Calculated properties

| crystal | symmetry | method | electronic DOS at the Fermi energy [per eV per atom] |
|---|---|---|---|
| Sr₂Ca₅Sn₃N₂ | #65 | DFT-r2SCAN | 0.15 |